| Compound | Space group | Case | Theory | Remark | Result |
|---|---|---|---|---|---|
| monoclinic HfO2 | - | Sn_Hf-Ta_Hf associate, 0 charge state, S = 1/2, symmetry close to C1 | DD-PBE0 on HSE06 geometries | this charge is never the stable one | spin population summed over all Hf atoms 0.07 electrons; spin population summed over all O atoms 0.47 electrons; spin population summed over all Sn atoms 0.37 electrons; spin population summed over all Ta atoms 0.09 electrons |
| ZrHfO4 | #7 | Rh_Hf, polar orthorhombic polymorph, (001) planes occupied alternately by hafnium and zirconium, defect with net charge 0, electron spin 1/2 and symmetry close to C1 | r2SCAN on HSE06 geometries | - | spin population summed over all Hf atoms 0.00 electrons; spin population summed over all O atoms 0.32 electrons; spin population summed over all Rh atoms 0.67 electrons; spin population summed over all Zr atoms 0.01 electrons |